Computed values

At the SevenNet-0 (machine-learned potential) level, sodium yttrium zinc phosphide (NaYZn₆P₅) (space group I4mm, tetragonal) shows a lowest optical phonon at the zone centre (negative if imaginary) of -56.44 cm⁻¹.
According to PBE, strontium lead tin oxide (SrPbSn₂O₆) (space group I4̄2m, tetragonal) (-1% uniaxial strain along [110]) has a lattice constant a of 5.733 Å, a lattice constant c of 8.405 Å, a density of 7.553 g/cm³, a mean distance to the nearest neighbour of 2.188 Å, a shortest distance from Sn to its first shell of neighbours of 2.067 Å and a longest distance from Sn to its first shell of neighbours of 2.103 Å.
At the LDA level, intermetallic NaYPd₁₀ (space group P6/mmm, hexagonal) (remark: doubtful: it includes the strain energy of another functional's geometry) shows a formation energy of -0.2 eV per atom.
According to PBEsol, MnP-type NiSi (space group Pnma) (-2.4% biaxial strain in the (010) plane) has a longest distance from Ni to its first shell of neighbours of 2.639 Å and a strain normal to the (010) plane of 3.094 %.